Calculated properties

## nitrogen-doped ZnTe with a dopant concentration of 10^17.5 cm⁻³, annealed at 450 °C after growth at 500 °C, an anion share of 0 and a hydrogen partial pressure of 10^−1 bar
VASP (PBEsol) results
remark: an upper limit
log10 of the compensating charge concentration in cm⁻³: 12

## MoS2, doped with 10^19 cm⁻³ Ta, grown at 700 °C with anion share 0.1
VASP (PBEsol with hybrid band edges) results
remark: an upper limit
log10 of the compensating charge concentration in cm⁻³: 12

## Si:Ga ([Ga] = 10^19 cm⁻³) grown at 1000 °C
Our DFT code (r2SCAN) results
remark: an upper limit
log10 of the compensating charge concentration in cm⁻³: 12

## WS2:Ta (N_Ta = 10^20.7 cm⁻³, T_growth = 900 °C, anion share = 0.8)
VASP (PBEsol with hybrid band edges) results
remark: an upper limit
log10 of the compensating charge concentration in cm⁻³: 12